tetragonal DyFe2Al2B (P4/mmm), (100)-oriented surface
functional: r2SCAN
adsorption energy of whole CH4 in r2SCAN: -0.26 eV

tetragonal Sc2MgSi2 (P4/mbm), (201)-oriented surface
functional: r2SCAN
adsorption energy of whole CH4 in r2SCAN: -0.19 eV

In6S7 (P21/m), (10-2) surface
functional: r2SCAN
adsorption energy of whole CH4 in r2SCAN: -0.09 eV

LaAuSb (P63/mmc), (10-14) surface
functional: r2SCAN
adsorption energy of whole CH4 in r2SCAN: -0.28 eV

Ta3Ni4 (I4/mmm), (110) surface
functional: r2SCAN
adsorption energy of whole CH4 in r2SCAN: -0.23 eV

cubic In4As3P (P-43m), (100)-oriented surface
functional: r2SCAN
adsorption energy of whole CH4 in r2SCAN: -0.12 eV

GdCuZn2 (Cmcm), (010) surface
functional: r2SCAN
adsorption energy of whole CH4 in r2SCAN: -0.20 eV

monoclinic LiLa3Ge3 (C2/m), (20-1)-oriented surface
functional: r2SCAN
adsorption energy of whole CH4 in r2SCAN: -0.18 eV

tetragonal Ba2Zn4Sn3Si (P4mm), (103)-oriented surface
functional: r2SCAN
adsorption energy of whole CH4 in r2SCAN: -0.15 eV

tetragonal Sr2NbO4 (I4/mmm), (101)-oriented surface
functional: r2SCAN
adsorption energy of whole CH4 in r2SCAN: -0.18 eV

KAu4Sn2 (I4/mcm), (110) surface
functional: r2SCAN
adsorption energy of whole CH4 in r2SCAN: -0.12 eV

Mg2AlCr3S8 (R-3m), (11-20) surface
functional: r2SCAN
adsorption energy of whole CH4 in r2SCAN: -0.20 eV